First-principles data

[ωB97M-V/SMD//B3LYP-D4 with no outer waters] aqueous species Ce(C₆H₁₅NO₃)(H₂O)₅³⁺, capped square antiprismatic, doublet, ligand bound by 3 alcohol OH and 1 amine N, protonated at coordinated alcohol O ×3; ligand, in any protonation state: triethanolamine: lowest Wiberg bond order from Ce to the ligand's alcohol OH = 0.29, highest Wiberg bond order from Ce to the ligand's alcohol OH = 0.34, WBI(Ce–N_amine) = 0.27, lowest Wiberg index between cerium and an aqua ligand = 0.28, greatest Ce–Ow Wiberg index among the water ligands = 0.30